Simulation summary

harmonic transition-state theory on rev-vdW-DF2 gives *HCOO → *CO₂ + *H over Ir(211) (remark: this method missed its lab check on barriers; a much lower path may exist) a log10 of the rate constant of the forward reaction in s⁻¹ at 200 °C of 2.2, a log10 of the rate constant of the forward reaction in s⁻¹ at 300 °C of 4.1, a log10 of the rate constant of the forward reaction in s⁻¹ at 400 °C of 5.5 and a log10 of the reverse rate constant in s⁻¹ at 300 °C, per site at unit coverages of 3.8.

ωB97M-V/C-PCM//B3LYP-D4 with no outer waters predicts that the aqueous half-reaction [Ge(OH)3(H2O)2]⁺ + 2 H⁺ + 2 e⁻ ⇌ [Ge(OH)(H2O)3]⁺ + H2O (remark: the same calculation in ωB97M-V/SMD missed its lab check) has a standard reduction potential E° versus the standard hydrogen electrode of -0.04 V.

HSE06 on r2SCAN+rVV10 geometries predicts that Hf₀.₅Zr₀.₅O₂ with the monoclinic P21/c structure and dual cation substitution by Ga (12.5%) and Nb (12.5%) (stress-free, one quasi-random Hf12Zr12Ga4Nb4O64 cell) (remark: not checked against measurements) has a shift of the highest occupied level from its position in the polar Pca2_1 phase, using anion alignment of 0.00 eV and a lowest unoccupied level relative to that of the polar Pca21 phase, aligned at the anions of -0.10 eV.

optB88-vdW//rev-vdW-DF2 gives the surface reaction MoO₂Br₂* + Al* ⟶ MoO₂Br* + AlBr* on the Mo(110) slab (remark: this method puts whole depositions too far uphill) a ΔEr (each adsorbed species calculated separately) of 0.25 eV.